Calculated properties

* monoclinic hafnium(IV) oxide, Al dopant on a Hf site adjacent to a vacancy on the O sublattice, charge 0, spin 1/2, on the O site with 3 Hf at a mean 2.08 Å, about C1 symmetry, nucleus: O with 1 Al at 1.84 Å and 2 Hf at 2.04 to 2.14 Å, 4.02 Å from the atom with the most spin: DFT-HSE06 isotropic ¹⁷O hyperfine coupling a -11.3 MHz, axial ¹⁷O hyperfine coupling b (A∥ = a + 2b) -1.45 MHz, quadrupole coupling eQVzz/h of ¹⁷O -1.48 MHz, field-gradient asymmetry η 0.36, net spin on the atom (in its Voronoi cell) 0.026 electrons, net s spin on the atom (in its PAW sphere) 0.001 electrons
* amorphous InGaZnO4 with a low mass density of 5.24 g cm⁻³, O atom (neighbours Zn at 1.98 Å (which has 4 O), Ga at 2.13 Å (4 O), In at 2.17 Å (5 O), In at 2.25 Å (5 O); 2.69 Å from the defect) at an O vacancy (charge +1; the missing O was bonded to 2 Ga and 1 Zn; nearest metals Ga at 1.8 Å, Zn at 2.1 Å, Ga at 2.5 Å, In at 3.4 Å and In at 3.7 Å): HSE06 on r2SCAN geometries (remark: a learned potential made the glass; this form is never the stable one in HSE06) net s spin on the atom (in its PAW sphere) 0.008 electrons, net p spin on the atom (in its PAW sphere) 0.052 electrons
* amorphous SiO2 with 4.1 OH per nm², surface O atom (bonded to H and Si, and to Hf of the adsorbate; 0.3 Å below the adsorbate-free surface's top heavy atom) beside the adsorbed product of the step O-H* + O-Hf(OMe)3* → (O)2Hf(OMe)2* + MeOH (earlier: Hf(OMe)4 monomer binds at O-H and loses OMe as MeOH), coverage 0.69 per nm²: HSE06 ΔSCF on r2SCAN+rVV10 geometries (remark: its lab check passed, but had no case like this; one small patch, and a learned potential made the glass; the surface is metastable, as it has a lower form; the product may have lower forms) core-level O 1s binding energy (from the vacuum level of the adsorbate-free surface, calibrated to one measured line) 539.96 eV, core-level O 1s binding-energy shift (relative to the substrate's own line) 1.79 eV
* gas-phase reaction Ti(OMe)4(C2H4) → Ti(OMe)4 + C2H4: PBE0-D3(BJ) (remark: a ligand is only loosely held) shortest Ti-C distance to the leaving ligand in the reactant 3.994 Å, longest Ti-C distance to the leaving ligand in the reactant 4.063 Å, total Wiberg-Mayer bond order to the leaving ligand 0.00, Bader charge on the leaving ligand in the reactant 0.00 e, electronic dissociation energy to unrelaxed fragments 17 kJ/mol
* gas-phase dissociative ionization e⁻ + Bi(OtBu)3 → Bi(OtBu)2 + OtBu⁺ (rearranged) + 2 e⁻: ωB97M-V//ωB97X-D3(BJ) (remark: not checked against measurements) thermochemical threshold energy at 0 K 8.66 eV
* Si(100)-(2×1):H with one H on each dimer atom, etch step H2O2(g) → H2O (near the surface, with no covalent bond to it) + O (on its neighbour Si and the site's own Si), with the surface's Si-Si (the named bond) parted (the first reaction of H2O2 near the Si-Si back bond of (*Si)2SiF2; once the site has reacted with 1 HF), in-plane supercell area: 1.18 nm2: HSE06-D3(BJ)//r2SCAN+rVV10 with a CCSD(T) cluster correction (remark: not checked against measurements) adsorption energy before reaction (negative if bound) -0.29 eV, reaction energy (from the separated reactants to the product) -5.75 eV
* beta-trisilicon tetranitride (P63/m), In dopant on a Si site, 1×10²⁰ cm⁻³ defects in the -3 charge state, In displaced on relaxation into an interstitial–vacancy-like pair, without phonon–carrier scattering: PBEsol (partly with r2SCAN force constants) + T-matrix and Boltzmann transport (remark: the same calculation in r2SCAN missed its lab check on dopants that give free carriers; the defect's scattering is probably a little low; this method makes the pure crystal's conductivity far too high) lattice thermal conductivity at 300 K (perpendicular to c) 41.0 W/(m K), lattice thermal conductivity at 300 K (along c) 67.1 W/(m K)
* pristine Ru(0001), reaction HfCp(OMe)3 → Hf(C5H5)(OMe)2* + OMe* (HfCp(OMe)3 = (cyclopentadienyl)trimethoxohafnium), in-plane cell area 1.01 nm², pressure of the gas 10 Pa: transition-state theory on rev-vdW-DF2//r2SCAN+rVV10 (remark: this method missed its lab check on sticking probabilities; with estimated vibrations) log10 of the rate constant of the reaction from the adsorbed state in s⁻¹ (250 °C) 8.8
* CuAu-I ordered InGaAs2 (P-4m2), vacancy of In, net spin 2 μB at charge -1 and 1 μB at charge -2: HISS (remark: such values missed their lab check) emission width at 0 K (hole capture at charge -2) 0.09 eV
* decomposition of surface-bound BH3 to surface-bound BH2 and H on Mo(110) with 8.9 coadsorbed Cl atoms per nm², periodic surface cell of 1.12 square nanometres: RPBE//rev-vdW-DF2 (remark: the layer rearranges into a higher form than its reference, and a lower one may exist) activation barrier from the adsorbed reactant 0.28 eV, reverse activation barrier from the separately adsorbed products 0.42 eV
* charge-compensated Y/Sc co-doped polar orthorhombic ZrO2 (Pca2_1) with Y on 3.12% and Sc on 3.12% of cation sites and vacancies on 1.56% of O sites, zero external stress, one special quasi-random Zr30YScO63 cell, domain-wall-free switching with interchange of the spacer and polar layers: HSE06 on r2SCAN+rVV10 geometries computed band gap (at the transition state) 5.2 eV
* TiO2 in the anatase structure with 1 interstitial Be accompanying 1 Be-for-Ti substitution per 16 formula units, most stable of the configurations tested, unstressed, P1 space group: r2SCAN+rVV10 (remark: not checked against measurements) share of O in the valence band edge 0.96, share of Ti in the conduction band edge 0.95, share of O in the conduction band edge 0.05